Calculated properties

Q: What does r2SCAN molecular dynamics give for the recoil ejection of HfF from the surface of reconstructed clean monoclinic HfO2(001) in which each replaced O then gave way to 2 F, at 11.4 per nm² (collective outward surface-normal recoil of 22.13 eV on HfF with its co-shared ligands, 3 Hf-O, 3 Hf-F and 1 F-Hf substrate bonds, Hf 1.41 Å below the highest atom, 1.06 nm² cell, 0 K, one trajectory, ejecta = kicked atoms and ligands that came along, less those that separated) (remark: may be off, as the trajectory didn't conserve energy well)?
A: The height of the departing fragment above its starting position at 117.57 fs is 3.53 Å, the height of the departing fragment above its starting position at 142.71 fs is 4.03 Å, the height of the departing fragment above its starting position at 169.12 fs is 4.52 Å, the height of the departing fragment above its starting position at 202.34 fs is 5.01 Å, the height of the departing fragment above its starting position at 242 fs is 5.52 Å and the height of the departing fragment above its starting position at 278.97 fs is 6.01 Å.

Task: estimate the r2SCAN molecular dynamics result for the recoil ejection of ZnF from the surface of amorphous InGaZnO4 with 2 F substituted for each O at 7.7 per nm², from the bare surface (kick along the outward normal to the group ZnF as a whole with ligands that it shared with its neighbours, which has 1 Zn-O, 3 Zn-F and 1 F-Ga bonds to the surface and whose Zn lies 1.01 Å below the highest atom, 1.16 nm² cell at 0 K, one trajectory after a recoil of 7.113 eV, the departing fragment being the kicked atoms with any ligands that hung on them, less any that have broken away) (remark: may be off, as the trajectory didn't conserve energy well; a learned potential made the glass).
Answer: height of the departing fragment above its starting position at 147.83 fs 3.53 Å, height of the departing fragment above its starting position at 188.89 fs 4.04 Å and height of the departing fragment above its starting position at 227.89 fs 4.54 Å

Task: estimate the r2SCAN molecular dynamics result for the recoil ejection of Si from the surface of SiO2 α-cristobalite (101) surface with 4.9 Si–H/nm² (kick along the outward normal to the Si atom, which has 4 Si-O bonds to the surface and lies 2.36 Å below the highest atom, 1.63 nm² cell at 0 K, one trajectory after a recoil of 30.41 eV, the departing fragment being the kicked atoms with any ligands that hung on them, less any that have broken away).
Answer: height of the departing fragment above its starting position at 37.11 fs 3.56 Å, height of the departing fragment above its starting position at 46.88 fs 4.03 Å, height of the departing fragment above its starting position at 60.88 fs 4.50 Å, height of the departing fragment above its starting position at 97.14 fs 5.02 Å and height of the departing fragment above its starting position at 127.14 fs 5.51 Å